Q: What does r2SCAN+rVV10 give for Ag16Hg8Sn7VSe8S24 in Cm (remark: the magnetic order is undecided)?
A: The total magnetic moment per atom is 0.02 μB per atom.

Q: What does r2SCAN meta-GGA give for NiRhAl in P-3m1, #164?
A: The formation energy per atom is -0.66 eV per atom.

Q: What does r2SCANh give for LuBi3Nb12O36 in Cm, #8?
A: The computed band gap including spin-orbit coupling is 3.41 eV, the ρ_calc is 6.30 g/cm^3 and the energy above the lowest-energy combination of other phases is 20 meV/atom.

Q: What does r2SCAN meta-GGA give for BiSc4Te3 in I4/mmm, #139?
A: The modulus of rigidity is 35 GPa and the tensile modulus is 89 GPa.

Q: What does derived from HSE06, and from the study of doping limits (r2SCAN, against HSE06's band edges) give for AgAlTe2 in I-42d?
A: The width of the Fermi-level window between the doping limits is 1.39 eV.

Q: What does r2SCAN meta-GGA give for the (010) surface of PdGeS in Pca21?
A: The γ_surf is 0.63 J m⁻².

Task: estimate the r2SCAN+rVV10 result for Cd(C4H3O2N2)Cl·H2O in P21/c, #14.
Answer: bulk modulus K 28 GPa

Task: estimate the r2SCAN+D4 result for Bi2OSe2 in C2/m, #12.
Answer: bulk modulus K 28 GPa

Task: estimate the HSE06 hybrid DFT result for zinc-blende NaCl.
Answer: computed Eg 6.25 eV
In the lab, NaCl (phase not stated) shows a band gap of 9.0 eV (84 K).

Task: estimate the r2SCAN+rVV10 result for SrLa2Se4 in I-42d.
Answer: ρ_calc 5.96 g/cm^3, energy above the lowest-energy combination of other phases -16 meV/atom and energy of cohesion 5.40 eV per atom

Task: estimate the r2SCAN+D4 result for Tm3N2 in P-3m1, #164.
Answer: bulk modulus K 119 GPa

Task: estimate the r2SCAN meta-GGA result for CaAu5 in F-43m.
Answer: modulus of rigidity 29 GPa and tensile modulus 80 GPa

Q: What does r2SCAN meta-GGA give for NaSbO2 in Pbca, #61?
A: The V/N is 18.4 A^3/atom.

Task: estimate the r2SCAN+rVV10 result for Ni2VTe3 in P21/m, #11.
Answer: ρ_calc 6.92 g/cm^3, energy above the lowest-energy combination of other phases 2 meV/atom, energy of cohesion 4.03 eV per atom and Fermi-level density of states 0.41 per eV per atom

Q: What does r2SCAN, against HSE06's band edges give for the H interstitial in Zn3TeS2 in Cc, #9?
A: The donor ionization energy ΔED from the conduction band edge is 1.11 eV, the deepest defect level measured from the nearest band edge is 1.11 eV, the acceptor ionisation energy (EA − EV) is 1.46 eV and the formation energy of H_i⁺ at the VBM is 0.69 eV.

Q: What does r2SCAN meta-GGA give for Ba2Ta2O7 in Cmcm?
A: The V/N is 14.8 A^3/atom.